Computed values

Calculations on Mn substituting for Ru at the Σ7 (321)[-111] symmetric tilt grain boundary in CsCl-type RuAl (substituting on the most open Ru site, one solute atom per 1.00 nm²) with DFT (r2SCAN) (remark: not checked against measurements) yield a segregation energy E_seg (zero: solute substituting in bulk RuAl, negative: bound) of 0.15 eV.
Calculations on Al-site W at the coincidence interface of RuAl(110) on O-terminated α-quartz SiO2(0001) (substituting on the most compressed Al site, one solute atom per 1.26 nm², matched at 10:6 surface cells, rotated by 0°, SiO2 strained by 1.1% and -1%) with DFT (r2SCAN) (remark: not checked against measurements; an idealized interface, with no sites tried inside the SiO2; the partner has distorted; may not be fully relaxed; the host has moments that may be an artifact; the interface was relaxed in a higher electronic state) yield a segregation energy E_seg (zero: solute substituting in bulk RuAl, negative: bound) of 1.63 eV.